## GeC (germanium carbide) in Pmma
r2SCAN+rVV10 results
ΔEf: 0.06 eV per atom

## NdTb2O5 in R-3m
r2SCAN results
density: 7.87 g/cc
formation energy with respect to competing phases: 161 meV/atom
density of states at the Fermi energy: 0.44 per eV per atom

## CuAs2O6 in C2/m
r2SCAN+U results
net magnetization: 0.00 μ_B/atom

## Ca2RuNbO7 in Ima2
HSE06 results
HSE06-calculated average altermagnetic (AM) splitting of opposite-spin bands: 0.041 eV